Computed values

Compound; Space group; Theory; Remark; B/G; Speed of sound (longitudinal) [km s⁻¹]; Shear sound velocity [km s⁻¹]; Mean acoustic wave velocity [km s⁻¹]; ΘD [K]; Theoretical minimum κL [W m⁻¹ K⁻¹]
Pt2Rh5W; I4/mmm, #139; r²SCAN; metallic, and in good metals electrons carry most of the heat; 1.96; 5.50; 3.03; 3.38; 414; 1.1